DFT results

- CuHg2AlSe4 (I-4): HSE calculated least direct gap 0.83 eV, calculated band gap with spin-orbit coupling 0.75 eV
- Ba₃Sb₂O₈ (#166): r²SCAN calculated least direct gap 3.63 eV
- VInO₄-III: HSE calculated least direct gap 4.70 eV
- AlIn₃Sb₄ (#215): HSE calculated least direct gap 0.84 eV
- InNaGe₂O₆ pyroxene: HSE calculated least direct gap 4.60 eV, calculated band gap with spin-orbit coupling 4.40 eV, density 4.95 g/cm³, energy above competing phases -16 meV/atom
- SnHgAg₂SeS₃ (#8): HSEsol calculated least direct gap 0.73 eV, density 5.98 g/cm³, energy above competing phases 6 meV/atom
- Ga₂Sr₅As₆ (#55): HSE calculated least direct gap 0.53 eV, calculated band gap with spin-orbit coupling 0.52 eV
- SnCa₃Se₄ (#221): HSE calculated least direct gap 0.32 eV
- InS₂H (#31): HSE calculated least direct gap 1.95 eV, calculated band gap with spin-orbit coupling 1.95 eV
- LiYSiO4 (P21/c): HSE calculated least direct gap 6.99 eV, calculated band gap with spin-orbit coupling 6.99 eV, density 3.77 g/cm³, energy above competing phases -8 meV/atom
- Cu2BeSiTe4 (I-42m): HSE calculated least direct gap 1.05 eV, calculated band gap with spin-orbit coupling 0.59 eV
- CH₃ON₅ (#9): HSE calculated least direct gap 4.49 eV
- NiTaK₂Se₄ (#15): HSE calculated least direct gap 2.38 eV, calculated band gap with spin-orbit coupling 2.37 eV
- Cs2Te (Pnma): HSE calculated least direct gap 2.65 eV; vs expt.: band gap 3.3 eV
- InSbO₄ (#13): HSE calculated least direct gap 2.99 eV, calculated band gap with spin-orbit coupling 2.92 eV
- BeHgSi2As4 (I-4): HSE calculated least direct gap 1.86 eV, calculated band gap with spin-orbit coupling 1.55 eV, density 5.51 g/cm³, energy above competing phases 48 meV/atom